Calculated properties

With SevenNet-0 (machine-learned potential), we obtain for NaSe2Y (P-3m1, no. 164) a cell volume per atom of 26.4 Å³ per atom.

With DFT-PBEsol, we obtain for ordered KTa0.5Nb0.5O3 (Imm2, no. 44) ((010)-plane biaxial strain: -2%) a cell volume per atom of 12.3 Å³ per atom.

With DFT-PBEsol, we obtain for Mo5Ti (Cmmm, no. 65) a cell volume per atom of 15.3 Å³ per atom.

With DFT-r2SCAN, we obtain for ZrAgGa2 (P4/mmm) (+3% biaxial strain in the (001) plane, other dimensions held) an avg. NN distance rNN of 2.932 Å, a shortest bond length from Ag to its first coordination sphere of 2.932 Å and a longest Ag bond length in the first coordination shell of 3.068 Å.

With AM05, we obtain for AgMgRhH6 (F-43m) a lowest zone-center optical phonon frequency (negative if imaginary) of -306.8 cm^-1, a mean electronic dielectric constant ε∞ of 6.296, a directionally averaged long-wavelength refractive index of 2.509 and a birefringence Δn (ne − no) of 0.000.

With PET-OMAD-S (machine-learned potential), we obtain for TaNb3Pt4 (Fmm2) a VRH shear modulus G of 102.8 GPa, an E_VRH of 268.8 GPa, a max. Γ phonon freq. (computed cell) of 239.1 cm^-1, a mixing energy relative to NbPt and TaPt in the Pmma structure of -2.127 meV/atom, a polycrystalline Poisson's ratio ν (Hill average) of 0.307 and a polycrystalline P-wave velocity of 4.779 km s⁻¹.

With DFT (LDA), we obtain for HfO6VW (P312, no. 149) (remark: not the ground state) a cell volume per atom of 10.6 Å³ per atom.

Calculations on Mo2NbRh (Ama2, no. 40) with DFT-PBEsol yield a cell volume per atom of 15.5 Å³ per atom.

With DFT-PBEsol, we obtain for ordered BeS0.5Se0.5 (I-42d, no. 122) a theoretical band-gap energy of 2.62 eV.

With DFT-HSE06, we obtain for NTi3 (R-3c, no. 167) a B0 of 178 GPa.

With DFT-HSE06, we obtain for CaLa2Ir (R-3m) a C13 of 11.71 GPa, a C33 of 34.33 GPa, a C44 of 6.66 GPa, a polycrystalline Poisson's ratio ν (Hill average) of 0.304, a polycrystalline P-wave velocity of 2.706 km s⁻¹ and a polycrystalline shear wave velocity of 1.435 km s⁻¹.

Calculations on ordered Cd1.5Hg0.5MnTe3 (P3m1, no. 156) (in the Cd3HgZn2Te6 lattice) with GW (G0W0@r²SCAN) yield a theoretical band-gap energy of 1.18 eV.

With DFT (LDA), we obtain for MoRu3 (P63/mmc, no. 194) (remark: doubtful: it includes the strain energy of another functional's geometry) a formation energy per atom of -0.05 eV per atom.

Calculations on AlB2N3 (P3m1, no. 156) ((11-20)-plane biaxial strain: +1%) with PBE0 yield a theoretical direct band gap of 6.322 eV.

With DFT-r2SCAN, we obtain for Cu2Nb (I4/mmm, no. 139) a cell volume per atom of 13.7 Å³ per atom.

With DFT-PBEsol, we obtain for F7LiLuY (Amm2, no. 38) a me* of 0.67 m₀.

With PBEsol+DMFT, we obtain for CaMo2O5 (P21/m) (+1.5% biaxial strain in the (100) plane) a maximum long-time d-shell magnetic moment in the paramagnetic phase of 0.173 Bohr magnetons, a maximum instantaneous local moment of a d shell of 1.610 Bohr magnetons and a ratio of the quasiparticle effective mass to the band mass of 1.127.

Calculations on PdPt2In3 (P-3m1) with RPA@r²SCAN yield a formation energy per atom of -0.54 eV per atom.

With DFT (LDA), we obtain for Ga2RhRu (P4/mmm, no. 123) a formation energy per atom of -0.56 eV per atom.

With DFT-r2SCAN, we obtain for Hf2NbO8Sc (I-4, no. 82) a cell volume per atom of 11.0 Å³ per atom.

With PET-OMAD-S (machine-learned potential), we obtain for ordered BaAl0.5Ga1.5Te4 (P-42m, no. 111) a formation energy per atom of -0.78 eV per atom.

With DFT-HSE06, we obtain for BiCsNa2 (Pmmn, no. 59) (-1.5% uniaxial strain parallel to [010]) a unit cell dimension a of 5.515 Å, a length of lattice vector b of 7.539 Å, a unit cell dimension c of 7.954 Å, a D_calc of 3.895 g/cm³, an avg. NN distance rNN of 3.445 Å and a shortest bond length from Na to its first coordination sphere of 3.229 Å.

With DFT (LDA), we obtain for F6FeRb (R-3m, no. 166) (remark: doubtful) a me* of 5.87 m₀.

With PBEsol+D3(BJ), we obtain for Li2O4SrTi (I-42m, no. 121) a C13 of 52.63 GPa, a C33 of 130.0 GPa, a C44 of 33.31 GPa, a polycrystalline Poisson's ratio ν (Hill average) of 0.299, a polycrystalline P-wave velocity of 6.243 km s⁻¹ and a polycrystalline shear wave velocity of 3.343 km s⁻¹.

Calculations on InNbO4 (P2/c, no. 13) (applied [100]–[010] shear of +4.5%) with DFT-HSE06 yield an avg. NN distance rNN of 1.939 Å, a shortest bond length from O to its first coordination sphere of 1.858 Å and a longest O bond length in the first coordination shell of 2.210 Å.

Calculations on scheelite-type O4VY (I41/a, no. 88) ((100)-plane biaxial strain: -3%) with MACE-MPA-0+D3(BJ) (machine-learned potential) yield an energy difference ΔE with respect to the unstrained lattice of 13.75 meV/atom and an average in-plane stress (σxx + σyy)/2 (tensile > 0) of -5.892 GPa.

Calculations on Cd2MnSe3 (P63mc, no. 186) (in the Cd2MnS3 lattice) with DFT (LDA) yield a mean density of states in a window of roughly ±0.4 eV centred on EF of 0.255 states/eV per atom, a spin polarisation near the Fermi level of -60.74 % and a highest spin moment of any atom of 4.086 Bohr magnetons.

Calculations on Ga3SiY6Zn2 (I4mm, no. 107) with SevenNet-l3i5 (machine-learned potential) yield a lowest zone-center optical phonon frequency (negative if imaginary) of 66.77 cm^-1.

Calculations on Ba3NiO4 (R-3c, no. 167) with DFT-PBEsol (remark: without LO-TO splitting) yield a highest Γ-point phonon frequency of 602 cm^-1.

With DFT-HSE06, we obtain for Ag2PbTe4Zn (I-42m, no. 121) (under 4 GPa) a mean density of states in a window of roughly ±0.2 eV centred on EF of 0.071 states/eV per atom.

Calculations on double perovskite AlO6Sr2Ta (+2.4% uniaxial strain parallel to [001]) with DFT-PBEsol yield a lowest zone-center optical phonon frequency (negative if imaginary) of -72.65 cm^-1.

Calculations on Au2MoPt2 (P-3m1, no. 164) with EAM (force field) yield a lowest zone-center optical phonon frequency (negative if imaginary) of 28.87 cm^-1.